- Y₁₂Al₇Ge (space group I4/mcm, no. 140): DFT (r2SCAN) mean atoms-in-molecules (AIM) charge on Y 1.40 e, mean atoms-in-molecules (AIM) charge on Al -2.10 e, mean atoms-in-molecules (AIM) charge on Ge -2.13 e
- SrMgCr(PO₄)₂ (space group P1̄, no. 2): r²SCAN+U mean atoms-in-molecules (AIM) charge on Sr 1.71 e, mean atoms-in-molecules (AIM) charge on Mg 1.78 e, mean atoms-in-molecules (AIM) charge on Cr 1.50 e, mean atoms-in-molecules (AIM) charge on P 3.87 e, mean atoms-in-molecules (AIM) charge on O -1.59 e
- Y₄AsS₂ (space group C2/m, no. 12): DFT (r2SCAN) mean atoms-in-molecules (AIM) charge on Y 1.44 e, mean atoms-in-molecules (AIM) charge on As -2.26 e, mean atoms-in-molecules (AIM) charge on S -1.75 e
- Sc₂FeAuC (space group P4/mmm, no. 123): DFT (r2SCAN) mean atoms-in-molecules (AIM) charge on Sc 1.69 e, mean atoms-in-molecules (AIM) charge on Fe 0.25 e, mean atoms-in-molecules (AIM) charge on Au -1.74 e, mean atoms-in-molecules (AIM) charge on C -1.89 e
- Sr₂AlH₇ (space group C2/c, no. 15): DFT (r2SCAN) mean atoms-in-molecules (AIM) charge on Sr 1.53 e, mean atoms-in-molecules (AIM) charge on Al 2.35 e, mean atoms-in-molecules (AIM) charge on H -0.77 e
- RhPd2Pt8 (space group C2/m): DFT (r2SCAN) mean atoms-in-molecules (AIM) charge on Rh 0.33 e, mean atoms-in-molecules (AIM) charge on Pd 0.14 e, mean atoms-in-molecules (AIM) charge on Pt -0.08 e
- Sr₂FeCrO₆ (space group P1, no. 1): r²SCAN+U mean atoms-in-molecules (AIM) charge on Sr 1.63 e, mean atoms-in-molecules (AIM) charge on Fe 1.92 e, mean atoms-in-molecules (AIM) charge on Cr 2.19 e, mean atoms-in-molecules (AIM) charge on O -1.23 e
- MgScAlS₄ (space group Imma, no. 74): DFT (r2SCAN) mean atoms-in-molecules (AIM) charge on Mg 1.71 e, mean atoms-in-molecules (AIM) charge on Sc 1.90 e, mean atoms-in-molecules (AIM) charge on Al 2.35 e, mean atoms-in-molecules (AIM) charge on S -1.49 e
- LuNi₂Be₃ (space group P6/mmm, no. 191): DFT (r2SCAN) mean atoms-in-molecules (AIM) charge on Lu 1.53 e, mean atoms-in-molecules (AIM) charge on Ni -2.67 e, mean atoms-in-molecules (AIM) charge on Be 1.27 e
- Cr₅Ir₆Si (space group Immm, no. 71): DFT (r2SCAN) mean atoms-in-molecules (AIM) charge on Cr 1.00 e, mean atoms-in-molecules (AIM) charge on Ir -1.03 e, mean atoms-in-molecules (AIM) charge on Si 1.20 e
- Y₆Fe₂In (space group Immm, no. 71): DFT (r2SCAN) mean atoms-in-molecules (AIM) charge on Y 1.07 e, mean atoms-in-molecules (AIM) charge on Fe -2.00 e, mean atoms-in-molecules (AIM) charge on In -2.40 e
- Cs₃UNp₂S₆ (space group C2/m, no. 12): r²SCAN+rVV10 mean atoms-in-molecules (AIM) charge on Cs 0.77 e, mean atoms-in-molecules (AIM) charge on U 1.95 e, mean atoms-in-molecules (AIM) charge on Np 1.87 e, mean atoms-in-molecules (AIM) charge on S -1.33 e
- SrLaTi2O6 (space group I-42m): r²SCAN+U mean atoms-in-molecules (AIM) charge on Sr 1.61 e, mean atoms-in-molecules (AIM) charge on La 2.14 e, mean atoms-in-molecules (AIM) charge on Ti 2.22 e, mean atoms-in-molecules (AIM) charge on O -1.37 e
- C₂₂H₂₆Cl₂N₆Pd (space group P1̄, no. 2): r²SCAN+rVV10 mean atoms-in-molecules (AIM) charge on N -0.57 e, mean atoms-in-molecules (AIM) charge on H 0.06 e, mean atoms-in-molecules (AIM) charge on Pd 0.58 e, mean atoms-in-molecules (AIM) charge on C 0.11 e, mean atoms-in-molecules (AIM) charge on Cl -0.58 e
- Na3Mn2CrS6 (space group C2/m): DFT (r2SCAN) mean atoms-in-molecules (AIM) charge on Na 0.85 e, mean atoms-in-molecules (AIM) charge on Mn 1.36 e, mean atoms-in-molecules (AIM) charge on Cr 1.44 e, mean atoms-in-molecules (AIM) charge on S -1.12 e
- KSrNpCl₆ (space group P3̄1c, no. 163): r²SCAN+U mean atoms-in-molecules (AIM) charge on K 0.89 e, mean atoms-in-molecules (AIM) charge on Sr 1.64 e, mean atoms-in-molecules (AIM) charge on Np 2.12 e, mean atoms-in-molecules (AIM) charge on Cl -0.77 e
- V₆O₅F₁₉ (space group P1, no. 1): r²SCAN+U+rVV10 mean atoms-in-molecules (AIM) charge on V 2.48 e, mean atoms-in-molecules (AIM) charge on O -0.76 e, mean atoms-in-molecules (AIM) charge on F -0.58 e
- C₁₂H₂F₈N₂ (space group P2₁/c, no. 14): r²SCAN+rVV10 mean atoms-in-molecules (AIM) charge on C 0.50 e, mean atoms-in-molecules (AIM) charge on H 0.16 e, mean atoms-in-molecules (AIM) charge on N -0.47 e, mean atoms-in-molecules (AIM) charge on F -0.67 e
- HfRuZn4 (space group F-43m): DFT (r2SCAN) mean atoms-in-molecules (AIM) charge on Hf 1.61 e, mean atoms-in-molecules (AIM) charge on Ru -0.86 e, mean atoms-in-molecules (AIM) charge on Zn -0.19 e
- C₁₆H₁₇BrO₄ (space group P2₁, no. 4): r²SCAN+rVV10 mean atoms-in-molecules (AIM) charge on C 0.24 e, mean atoms-in-molecules (AIM) charge on H 0.06 e, mean atoms-in-molecules (AIM) charge on O -1.18 e, mean atoms-in-molecules (AIM) charge on Br -0.09 e
- ScTi5Zn6 (space group C2/m): DFT (r2SCAN) mean atoms-in-molecules (AIM) charge on Sc 1.42 e, mean atoms-in-molecules (AIM) charge on Ti 1.05 e, mean atoms-in-molecules (AIM) charge on Zn -1.11 e
- C12H12AgNO3S (space group P21): r²SCAN+rVV10 mean atoms-in-molecules (AIM) charge on Ag 0.70 e, mean atoms-in-molecules (AIM) charge on C 0.04 e, mean atoms-in-molecules (AIM) charge on O -1.39 e, mean atoms-in-molecules (AIM) charge on N -1.31 e, mean atoms-in-molecules (AIM) charge on H 0.07 e, mean atoms-in-molecules (AIM) charge on S 3.37 e
- SrRh₆B₄ (space group P6/mmm, no. 191): DFT (r2SCAN) mean atoms-in-molecules (AIM) charge on Sr 1.42 e, mean atoms-in-molecules (AIM) charge on Rh -0.23 e, mean atoms-in-molecules (AIM) charge on B -0.01 e
- Th₂CoNi (space group P2₁/m, no. 11): DFT (r2SCAN) mean atoms-in-molecules (AIM) charge on Th 1.25 e, mean atoms-in-molecules (AIM) charge on Co -1.27 e, mean atoms-in-molecules (AIM) charge on Ni -1.22 e